Computed values

* O dangling bond (backed by one Si) with added OH near the interface of SiO2 on the polar faces of 4H-SiC, 3.3 Å into the amorphous SiO2 from interface 1, the Si face, (0001), of 4H-SiC against SiO2: HISS (remark: one site in one model; the site was built around H, so may be tight; a lower structure may be missing; not checked against measurements) passivation reaction energy (negative if exothermic) exchanging atoms with O2 molecules and H2 molecules (Fermi level at mid-gap of 4H-SiC) -1.44 eV, passivation reaction energy (negative if exothermic) from H2O, releasing 1/2 H2, Fermi level at mid-gap of 4H-SiC 1.31 eV